Calculated properties

substitutional N on the O site near the interface of Al₂O₃ on Al₀.₂₅Ga₀.₇₅N(0001), 2.8 Å into amorphous Al₂O₃ from interface 1 (Ga face, (0001), of Al₀.₂₅Ga₀.₇₅N), site bonded to 4 Al
functional: HSE06
remark: one site in one model; a metastable level; this method missed its lab check; includes rebonding
ET,vert(0→-1) − EV(Al₀.₂₅Ga₀.₇₅N): 3.52 eV
lattice relaxation energy following the vertical 0 → -1 transition: 2.63 eV
mass-weighted atomic displacement on charge capture or emission, ΔQ (0/-1): 8.4 amu^½ Å

interstitial hydrogen near the interfaces of Si₃N₄ with the two polar faces of Al₀.₂₅Ga₀.₇₅N, in amorphous Si₃N₄, 0.1 Å from interface 2 with N-face Al₀.₂₅Ga₀.₇₅N(000-1), bonded to 1 N in charge state +1 and to 1 Si in charge state -1
functional: HSE06
remark: one site in one model; a metastable level; the H stays a proton, with its electrons on the stack's own atoms; this method missed its lab check; includes rebonding
ET,vert(0→+1) − EV(Al₀.₂₅Ga₀.₇₅N): 2.09 eV
lattice relaxation energy following the vertical 0 → +1 transition: 1.60 eV
mass-weighted atomic displacement on charge capture or emission, ΔQ (+1/0): 3.8 amu^½ Å